Task: estimate the r2SCAN result for the neutral Ba vacancy (19-fold site) in orthorhombic Ba2PdAuAl4 in Amm2 (32-atom cell, μi = μi(pure element)).
Answer: formation energy 2.46 eV

Q: What does HSE06 give for BaMgY2O5 in Immm?
A: The lattice constant a is 3.762 Å, the lattice constant b is 5.763 Å, the lattice constant c is 11.33 Å, the density is 5.668 g/cm³, the mean distance to the nearest neighbour is 2.205 Å and the shortest distance between two atoms is 1.881 Å.

Task: estimate the r2SCAN result for orthorhombic Hf8InGaC4Te2 in Imm2.
Answer: density 11.57 g/cm³, mean distance to the nearest neighbour 2.463 Å, lattice constant a 3.397 Å, lattice constant b 27.48 Å, lattice constant c 5.890 Å and mean distance from Ga to its 6 nearest neighbours 3.037 Å

Task: estimate the r2SCAN result for a (010)-oriented surface of monoclinic Cu2CdGeSSe3 in Cm (film 12.0 angstroms in thickness).
Answer: electron affinity 4.58 eV

Task: estimate the SG4 result for neutral Li at an interstitial site in monoclinic SnHf2MoS8 in C2/m (24-atom supercell).
Answer: density of states within about 0.4 eV of the Fermi level 0.377 states/eV per atom

Task: estimate the BEEF-vdW result for a (0001)-oriented surface of rhombohedral Ta2Co3Au2 in R-3m (film 13.3 angstroms in thickness).
Answer: net magnetic moment 0.18 μB per atom

Q: What does r2SCAN+rVV10 give for tetragonal Ta2WC3 in I4/mmm?
A: The formation energy is -0.42 eV per atom.

Task: estimate the r2SCAN result for a sheet of CaPS3.
Answer: electron affinity 4.09 eV

Q: What does LDA give for a neutral Fe-on-P antisite in Fe5GaP in P4/mmm (28-atom cell, from the pure elements) (remark: doubtful: it includes the strain energy of another functional's geometry)?
A: The formation energy is 3.29 eV.

Task: estimate the r2SCAN result for the (100) surface of Ni2InSn2 in Pmmn (4.4 Å film).
Answer: density of states within about 0.2 eV of the Fermi level 0.628 states/eV per atom

Task: estimate the r2SCAN+rVV10 result for a (11-20)-oriented surface of rhombohedral Co5Pd3 in R3m (film 6.5 angstroms in thickness).
Answer: net magnetic moment 1.35 μB per atom

Q: What does MACE-MPA-0 (machine-learned potential) give for a (010)-oriented surface of monoclinic MgCd5Te6 in Cm (film 6.9 angstroms in thickness)?
A: The surface energy is 0.18 J/m².

Task: estimate the SevenNet-0 (machine-learned potential) result for triclinic Fe3Al2Si3 in P-1.
Answer: formation energy -0.52 eV per atom

Task: estimate the r2SCAN result for the neutral N vacancy (next to 2 Co) in orthorhombic Ca2CoNiN2 in Pmmm (24-atom supercell).
Answer: mean outward shift of the defect site's first shell of neighbours -0.198 Å and largest shift of a host atom 0.198 Å

Q: What does PBEsol give for a (11-20)-oriented surface of rhombohedral CdZn4S2Se3 in R3m (film 6.0 angstroms in thickness)?
A: The ionization potential is 5.78 eV.

Task: estimate the WC result for a (100)-oriented surface of tetragonal BaAu2Ga2 in I4/mmm (film 6.8 angstroms in thickness).
Answer: work function 3.02 eV